| crystal | symmetry | case | theory | frequency of the lowest Γ-point optical mode (negative values denote imaginary frequencies) [1/cm] |
|---|---|---|---|---|
| MoWTaAs₃ | P6̄m2, hexagonal | - | PET-OMAD-S (machine-learned potential) | 56.30 |
| Sb2Te3 | - | sheet, -1.6% uniaxial strain along a shortest lattice vector | PET-OMat-S (machine-learned potential) | 44.60 |
| Cu₃Co | P6₃/mmc, hexagonal | - | PET-OMat-S (machine-learned potential) | 109.5 |
| rutile titanium dioxide | - | under biaxial strain of -3% in the (001) plane | DFT (PBEsol) | 86.31 |